According to rev-vdW-DF2, the reaction cyclo[C(CH2CH3)CH2CH2CH2CH]* → cyclo[C(CH2CH3)CH2CH2CHCH]* + H* on Mo(110) has a carbon-hydrogen distance in the activated complex (bond being broken) of 1.53 angstrom, a rigid-slab imaginary frequency at the first-order saddle point, given as a positive number of 829 cm^-1, a net adsorbate charge at the transition state from Bader analysis of -0.90 e and a zero-point energy correction to the forward activation energy of -0.14 eV.
According to rev-vdW-DF2, the CH3N(CH)CH2* → CH3N(C)CH2* + H* step on the Ni-terminated δ-Ni2Si(100) slab (axes b < a < c) has a carbon-hydrogen distance in the activated complex (bond being broken) of 1.67 angstrom, a rigid-slab imaginary frequency at the first-order saddle point, given as a positive number of 620 cm^-1, a net adsorbate charge at the transition state from Bader analysis of -0.43 e and a zero-point energy correction to the forward activation energy of -0.17 eV.
According to rev-vdW-DF2, the elementary step Co(CH2CHCH2)* + O* → Co(CH2CHCH)* + OH* on Co(0001) has a carbon-hydrogen distance in the activated complex (bond being broken) of 1.51 angstrom, a H–O distance in the transition state, forming bond of 1.25 angstrom, a rigid-slab imaginary frequency at the first-order saddle point, given as a positive number of 1501 cm^-1, a net adsorbate charge at the transition state from Bader analysis of -1.03 e and a zero-point energy correction to the forward activation energy of -0.13 eV.
According to rev-vdW-DF2, the reaction PhEt* + O* → cyclo[C(CHCH3)CHCHCHCHCH]* + OH* on Ru(0001) (PhEt: ethylbenzene) (remark: a lower path, on which other bonds change too, may exist) has a carbon-hydrogen distance in the activated complex (bond being broken) of 1.48 angstrom, a H–O distance in the transition state, forming bond of 1.15 angstrom, a rigid-slab imaginary frequency at the first-order saddle point, given as a positive number of 1123 cm^-1, a net adsorbate charge at the transition state from Bader analysis of -1.00 e and a zero-point energy correction to the forward activation energy of -0.14 eV.
According to rev-vdW-DF2, the CH3CH2CH(a) → CH3CH2C(a) + H(a) step on the C49-TiSi2(021) slab terminated by Si (bulk cell with a < c < b) has a carbon-hydrogen distance in the activated complex (bond being broken) of 1.63 angstrom, a rigid-slab imaginary frequency at the first-order saddle point, given as a positive number of 889 cm^-1, a net adsorbate charge at the transition state from Bader analysis of -1.49 e and a zero-point energy correction to the forward activation energy of -0.14 eV.
At the rev-vdW-DF2 level, the reaction Co(EtCp)* → Co(cyclo[C(CHCH3)CHCHCHCH])* + H* on Al/Co-terminated CoAl(110) (remark: the program warned about an electronic state) shows a carbon-hydrogen distance in the activated complex (bond being broken) of 1.75 angstrom, a rigid-slab imaginary frequency at the first-order saddle point, given as a positive number of 437 cm^-1, a net adsorbate charge at the transition state from Bader analysis of -0.58 e and a zero-point energy correction to the forward activation energy of -0.20 eV.
According to rev-vdW-DF2, the reaction cyclo[C(CH2CH3)CH2CH2CH2CH]* → cyclo[C(CH2CH3)CH2CH2CHCH]* + H* on Rh(111) has a carbon-hydrogen distance in the activated complex (bond being broken) of 1.48 angstrom, a rigid-slab imaginary frequency at the first-order saddle point, given as a positive number of 869 cm^-1, a net adsorbate charge at the transition state from Bader analysis of -0.05 e and a zero-point energy correction to the forward activation energy of -0.14 eV.
At the rev-vdW-DF2 level, the decomposition of surface-bound CH3CHO to surface-bound CH3CO and hydrogen adatom on Ir(211) shows a carbon-hydrogen distance in the activated complex (bond being broken) of 1.18 angstrom, a rigid-slab imaginary frequency at the first-order saddle point, given as a positive number of 143 cm^-1, a net adsorbate charge at the transition state from Bader analysis of -0.29 e and a zero-point energy correction to the forward activation energy of -0.06 eV.
According to rev-vdW-DF2, CH3N(CH2)CHCHNCH3(ads) → CH3N(CH)CHCHNCH3(ads) + H(ads) on CoSi(100) with mixed Co/Si termination has a carbon-hydrogen distance in the activated complex (bond being broken) of 1.73 angstrom, a rigid-slab imaginary frequency at the first-order saddle point, given as a positive number of 486 cm^-1, a net adsorbate charge at the transition state from Bader analysis of -0.62 e and a zero-point energy correction to the forward activation energy of -0.15 eV.
According to rev-vdW-DF2, cleavage of hydrogen from surface-bound CH3CH2CH2C, with CH3CH2CHC and H both staying adsorbed, on Al3Ti(110) terminated by aluminum has a carbon-hydrogen distance in the activated complex (bond being broken) of 1.65 angstrom, a rigid-slab imaginary frequency at the first-order saddle point, given as a positive number of 629 cm^-1, a net adsorbate charge at the transition state from Bader analysis of -2.31 e and a zero-point energy correction to the forward activation energy of -0.15 eV.
According to rev-vdW-DF2, the decomposition HCN* → CN* + H* over Al-terminated γ-TiAl(110) has a carbon-hydrogen distance in the activated complex (bond being broken) of 1.52 angstrom, a rigid-slab imaginary frequency at the first-order saddle point, given as a positive number of 874 cm^-1, a net adsorbate charge at the transition state from Bader analysis of -2.45 e and a zero-point energy correction to the forward activation energy of -0.14 eV.
At the rev-vdW-DF2 level, CH2OH(ads) → CHOH(ads) + H(ads) on RhAl(110) with mixed Al/Rh termination shows a carbon-hydrogen distance in the activated complex (bond being broken) of 1.63 angstrom, a rigid-slab imaginary frequency at the first-order saddle point, given as a positive number of 759 cm^-1, a net adsorbate charge at the transition state from Bader analysis of -0.51 e and a zero-point energy correction to the forward activation energy of -0.15 eV.
At the rev-vdW-DF2 level, the reaction tmeda* → CH3N(CH3)CH2CHN(CH3)CH3* + H* on Ni(111) (tmeda: tetramethylethylenediamine) shows a carbon-hydrogen distance in the activated complex (bond being broken) of 1.61 angstrom, a rigid-slab imaginary frequency at the first-order saddle point, given as a positive number of 812 cm^-1, a net adsorbate charge at the transition state from Bader analysis of 0.08 e and a zero-point energy correction to the forward activation energy of -0.21 eV.
At the rev-vdW-DF2 level, the reaction cyclo[C(CCH3)CCHCHCH]* → cyclo[C(CCH3)CCCHCH]* + H* on Ni/Si-terminated NiSi(111) shows a carbon-hydrogen distance in the activated complex (bond being broken) of 1.66 angstrom, a rigid-slab imaginary frequency at the first-order saddle point, given as a positive number of 890 cm^-1, a net adsorbate charge at the transition state from Bader analysis of -2.39 e and a zero-point energy correction to the forward activation energy of -0.17 eV.
According to rev-vdW-DF2, CH3CH(CH3)CH3(ads) → CH3CH(CH2)CH3(ads) + H(ads) on NiAl(110) with mixed Al/Ni termination has a carbon-hydrogen distance in the activated complex (bond being broken) of 1.67 angstrom, a rigid-slab imaginary frequency at the first-order saddle point, given as a positive number of 962 cm^-1, a net adsorbate charge at the transition state from Bader analysis of -0.26 e and a zero-point energy correction to the forward activation energy of -0.16 eV.
At the rev-vdW-DF2 level, the decomposition of surface-bound CH3CH(CH3)OH to surface-bound CH3CH(CH2)OH and hydrogen adatom on W(110) shows a carbon-hydrogen distance in the activated complex (bond being broken) of 1.46 angstrom, a rigid-slab imaginary frequency at the first-order saddle point, given as a positive number of 1086 cm^-1, a net adsorbate charge at the transition state from Bader analysis of -0.34 e and a zero-point energy correction to the forward activation energy of -0.15 eV.
According to rev-vdW-DF2, the reaction CHNH* → CNH* + H* on Al-terminated θ-CuAl2(001) has a carbon-hydrogen distance in the activated complex (bond being broken) of 1.71 angstrom, a rigid-slab imaginary frequency at the first-order saddle point, given as a positive number of 891 cm^-1, a net adsorbate charge at the transition state from Bader analysis of -2.27 e and a zero-point energy correction to the forward activation energy of -0.17 eV.
At the rev-vdW-DF2 level, the reaction CH3CCHCCH3* → CH3CCHCCH2* + H* on Al/Sc-terminated Al3Sc(111) shows a carbon-hydrogen distance in the activated complex (bond being broken) of 1.73 angstrom, a rigid-slab imaginary frequency at the first-order saddle point, given as a positive number of 1057 cm^-1, a net adsorbate charge at the transition state from Bader analysis of -2.66 e and a zero-point energy correction to the forward activation energy of -0.16 eV.
At the rev-vdW-DF2 level, the reaction CH3CHCHC* → CH3CCHC* + H* on Al/Ir-terminated IrAl(110) shows a carbon-hydrogen distance in the activated complex (bond being broken) of 1.54 angstrom, a rigid-slab imaginary frequency at the first-order saddle point, given as a positive number of 848 cm^-1, a net adsorbate charge at the transition state from Bader analysis of -1.30 e and a zero-point energy correction to the forward activation energy of -0.17 eV.